Calculated properties

| Formula | System | Functional | Remark | Energy of the oxidized interface relative to the stoichiometric one (uncorrected, referenced to O2 at 0 K) [eV per O added] |
|---|---|---|---|---|
| polar Pca2_1 Hf0.5Zr0.5O2(001) slab between the N faces of two TiN(111) electrodes shorted together | 8 cation planes thick, ordered alloy, rock-salt TiN strained to fit the film, abrupt single-domain model, polarization counted from cubic fluorite, with 1/2 O added for each outermost cation at its top interface, polarized toward the top interface | r²SCAN+rVV10 | not checked against measurements; an electrode reconstructed; an electrode reconstructed in the reference capacitor; includes any change in the interface's reconstruction | -2.21 |
| polar Pca2_1 Hf0.5Zr0.5O2(001) slab between the Ta faces of two TaN(111) electrodes shorted together | 8 cation planes thick, ordered alloy, rock-salt TaN strained to fit the film, abrupt single-domain model, polarization counted from cubic fluorite, with 1 O added for each outermost cation at its top interface, polarized away from the top interface | spin-polarized r²SCAN+rVV10 on geometries relaxed without spin | not checked against measurements; an electrode reconstructed in the reference capacitor; includes any change in the interface's reconstruction | -5.11 |
| polar Pca2_1 Hf0.5Zr0.5O2(001) slab between the O faces of two RuO2(100) electrodes shorted together | 8 cation planes thick, ordered alloy, rutile RuO2 strained to fit the film, abrupt single-domain model, polarization counted from cubic fluorite, with 1/2 O added for each outermost cation at its top interface, polarized away from the top interface | PBEsol with a finer k-mesh on r²SCAN+rVV10 geometries | not checked against measurements; the film became distorted at an interface; the reference film became distorted at an interface; includes any change in the interface's reconstruction | 0.54 |
| MFM capacitor at V = 0 (film: Pca21 ZrO2 (111), both electrodes: Ru (0001)) | 6 cation planes thick, hcp Ru strained to fit the film, abrupt single-domain model, polarization counted from cubic fluorite, with 1 O added for each outermost cation at its top interface, polarized away from the top interface | RPBE on r²SCAN+rVV10 geometries | not checked against measurements; includes any change in the interface's reconstruction | -1.85 |
| MFM capacitor at V = 0 (film: Pca21 HfO2 (001), both electrodes: Mo (110)) | 8 cation planes thick, bcc Mo strained to fit the film, abrupt single-domain model, polarization counted from cubic fluorite, with 1/2 O added for each outermost cation at its top interface, polarized toward the top interface | PBEsol on r²SCAN+rVV10 geometries | not checked against measurements; includes any change in the interface's reconstruction | -4.06 |